First-principles data

Q: What does DD-PBE0 on HSE06 geometries give for a cadmium–vacancy defect pair (Cd_{Ga}–V_{N}) in α-GaN (charge +1, spin 1/2, about Cs symmetry, nucleus: Ga with 4 N at 1.89 to 1.96 Å, 3.18 Å from the atom with the most spin) (remark: this charge is never the stable one; rough, as it's sensitive to the k-mesh; the isotropic part lacks core polarization)?
A: The isotropic hyperfine parameter a(⁶⁹Ga) is 19.9 MHz and the anisotropic part (A∥ − a_iso)/2 of the ⁶⁹Ga hyperfine interaction is 0.83 MHz.

Q: What does DFT-HSE06 give for Li on Ga's site next to Ti on Ga's site in beta-Ga2O3 (C2/m) (charge +2, spin 3/2, on the Ga site with 4 O at a mean 1.84 Å and the Ga site with 6 O at a mean 2.00 Å, about Cs symmetry, nucleus: Ga with 6 O at 1.93 to 2.05 Å, 2.03 Å from the atom with the most spin, mean of 2 alike) (remark: the ground state is unsure; the isotropic part lacks core polarization)?
A: The isotropic hyperfine parameter a(⁶⁹Ga) is -20.9 MHz and the anisotropic part (A∥ − a_iso)/2 of the ⁶⁹Ga hyperfine interaction is -0.24 MHz.